First-principles data

r2SCAN with HSE06 band edges gives tin-site aluminum ($\mathrm{Al_{Sn}}$) in ordered ZnSn$_{0.5}$Si$_{0.5}$As$_2$ (No. 82) (in the growth that favours it most) a formation energy with Fermi level in mid gap of -0.16 eV.